First-principles data

With r²SCAN, harmonic, we obtain for monoclinic AlGaO3 a lowest optical phonon at Γ (negative if imaginary) by r2SCAN of 131 cm⁻¹, a highest phonon at Γ without the LO shift by r2SCAN of 806 cm⁻¹, a lowest phonon among the waves that double the cell (negative if imaginary) by r2SCAN of 94 cm⁻¹, a most imaginary phonon (negative, or 0 if there is none) by r2SCAN of 0 cm⁻¹, a top of the phonon spectrum by r2SCAN of 921 cm⁻¹ and a mean phonon frequency by r2SCAN of 446 cm⁻¹. Calculations on YAu2Zn3 in P6/mmm (element: Zn) with r²SCAN, harmonic yield a lowest optical phonon at Γ (negative if imaginary) by r2SCAN of 36 cm⁻¹, a highest phonon at Γ without the LO shift by r2SCAN of 233 cm⁻¹, a lowest phonon among the waves that double the cell (negative if imaginary) by r2SCAN of 42 cm⁻¹, a most imaginary phonon (negative, or 0 if there is none) by r2SCAN of 0 cm⁻¹, a top of the phonon spectrum by r2SCAN of 246 cm⁻¹ and a mean phonon frequency by r2SCAN of 116 cm⁻¹.